Computed values

When an ordered monolayer of the carboxylic acid C12H24O3 (R-COOH → RCOO* + ½ H2, R = 11-hydroxyundecyl) on clean W(110) (4.72 molecules per nm², 1 per cell) is calculated with BEEF-vdW on rev-vdW-DF2 geometries (remark: not checked against measurements), the average reaction energy per adsorbate (uncoated surface and gas as reference, negative = favourable) is -2.74 eV and the bare-surface work function Φ0 is 5.07 eV.